{"compound": "Mo(321) slab with a CHC adsorbate layer", "system": "slab cell with a surface area of 1.11 nm²", "method": "RPBE//rev-vdW-DF2", "mean formation energy per adsorbate (0.9 per nm², against CH4(g) and H2(g)) [eV]": 1.88, "mean formation energy per adsorbate (2.7 per nm², against CH4(g) and H2(g)) [eV]": 1.71, "mean formation energy per adsorbate (3.6 per nm², against CH4(g) and H2(g)) [eV]": 1.75, "mean formation energy per adsorbate (4.5 per nm², against CH4(g) and H2(g)) [eV]": 1.78, "mean formation energy per adsorbate (5.4 per nm², against CH4(g) and H2(g)) [eV]": 1.81, "mean formation energy per adsorbate (7.2 per nm², against CH4(g) and H2(g)) [eV]": 2.23}